Calculated properties

ZrNbSiGe in Pmmm, no. 47, -0.5% biaxial strain parallel to (100) / r2SCAN / calculated band gap: 0.00 eV
MgGa2SSe3 in P1, no. 1, +1% [001] uniaxial strain / r²SCANh / calculated band gap: 3.14 eV
Cd7S2Se2Te3 in R3m, no. 160 / r²SCAN0 / calculated band gap: 1.78 eV
CsCl-type TiIr, at p = 4 GPa / HSE06 / calculated band gap: 0.00 eV; vs observed: TiIr (phase not stated) at ambient pressure: band gap = 0 eV (a metal, no gap)